neodymium orthoferrite (NdFeO$_{3}$)
functional: derived from the RPA on the spins' coupling (on r²SCAN+U's orbitals)
energy gain of the best antiparallel spin arrangement over parallel alignment in the random phase approximation: 191 meV per magnetic atom

MgNi$_{4}$O$_{8}$ in R$\bar{3}$m
functional: r²SCANh
E$_{form}$: -1.34 eV per atom

Pr2Co3RuSi4 in P-4m2
functional: r2SCAN
E$_{form}$: -0.73 eV per atom

La$_{2}$Mo$_{4}$O$_{15}$ in P$\bar{1}$, spin polarisation off
functional: r2SCAN
computed E$_{gap}$: 3.30 eV

InAsTe3 in P21/m
functional: optB86b-vdW
computed E$_{gap}$: 0.00 eV

copper molybdate-III
functional: r²SCAN+U
maximum on-site magnetic moment: 0.72 μB
magnetization: 0.00 T
energy gain of the FM state over the most stable alternative spin configuration: -12 meV per magnetic atom

AuCd-type MoPt
functional: revTPSS
E$_{form}$: -0.34 eV per atom

MgCuAs in P4/nmm, (111)-oriented surface
functional: r2SCAN
ionisation energy: 4.45 eV

Sc2Fe3Si in P63/mmc, transition: Néel
functional: r²SCAN fit to orders, Monte Carlo
antiferromagnetic ordering temperature T_N by total-energy mapping: 1078 K

orthorhombic calcium titanate, (001)-oriented surface
functional: r2SCAN
ionisation energy: 6.40 eV

CdAsP in C2
functional: G₀W₀@r²SCAN (with r²SCAN's spin-orbit coupling added)
computed E$_{g}$^dir (G0W0+SOC): 1.83 eV
computed G₀W₀+SOC gap difference E$_{g}$(direct) − E$_{g}$(fundamental): 0.58 eV

CaNi$_{2}$SiAs in I4mm
functional: r2SCAN
density: 5.55 g/cm^3
E$_{compound}$ − E$_{competing}$ phases: 118 meV/atom
cohesion energy: 4.50 eV per atom
DOS at the Fermi level: 0.61 per eV per atom

Sr2AuSb in Fm-3m
functional: HSE06
computed E$_{gap}$: 0.88 eV

Cd$_{4}$ZnSe$_{5}$ in R3m
functional: HSE06+D3
volume per atom: 26.6 A^3/atom

Pr3Re2N6 in I4/mmm
functional: r2SCAN
E$_{form}$: -1.02 eV per atom

Y$_{2}$PtSi$_{2}$ in C2/m
functional: the RPA on formation and cohesion (on r²SCAN's orbitals)
E$_{coh}$ (RPA): 5.70 eV per atom
random-phase-approximation (RPA) formation energy: -1.091 eV per atom